DFT results

| crystal | case | theory | remark | result |
|---|---|---|---|---|
| amorphous Si3N4, surface groups: 4.3 NH2/nm² + 4.3 NH/nm² | benzoic acid adsorbed, 1.16 nm² supercell | transition-state theory on optB88-vdW//r2SCAN+rVV10 | not checked against measurements; one patch of a glass that a learned potential made; the slab has a lower form | Arrhenius activation energy E_a,des for desorption of the intact molecule, T = 250 °C 1.22 eV; log10 of the first-order rate constant for molecular desorption in s⁻¹ at 150 °C 3.7; log10 of the first-order rate constant for molecular desorption in s⁻¹ at 250 °C 6.5; log10 of the first-order rate constant for molecular desorption in s⁻¹ at 350 °C 8.4; log10 of the first-order rate constant for molecular desorption in s⁻¹ at 450 °C 9.7 |
| amorphous SiO2 film surface with an areal OH density of 4.1/nm² | tricarbonyl(1,3-cyclohexadiene)ruthenium adsorbed on a full inhibitor layer of butylphosphonic acid (bound by BuPO3H2 + OH* → PC4H10O3* + H2O; 3.4 per nm²), less one molecule per cell,, 1.45 nm² supercell | transition-state theory on optB88-vdW//r2SCAN+rVV10 | not checked against measurements; one patch of a glass that a learned potential made; the slab has a lower form; with estimated vibrations | Arrhenius activation energy E_a,des for desorption of the intact molecule, T = 250 °C 1.00 eV; log10 of the first-order rate constant for molecular desorption in s⁻¹ at 150 °C 6.1; log10 of the first-order rate constant for molecular desorption in s⁻¹ at 250 °C 8.4; log10 of the first-order rate constant for molecular desorption in s⁻¹ at 350 °C 10.0 |
| clean W(110) | HfCl4 adsorbed on a full inhibitor layer of pyrrole (bound by pyrrole → C4H4N* + ½ H2; 4.7 per nm²), 1.48 nm² supercell | transition-state theory on rev-vdW-DF2//r2SCAN+rVV10 | not checked against measurements; with estimated vibrations | Arrhenius activation energy E_a,des for desorption of the intact molecule, T = 250 °C 0.44 eV; log10 of the first-order rate constant for molecular desorption in s⁻¹ at 150 °C 11.2; log10 of the first-order rate constant for molecular desorption in s⁻¹ at 250 °C 12.2; log10 of the first-order rate constant for molecular desorption in s⁻¹ at 350 °C 12.9 |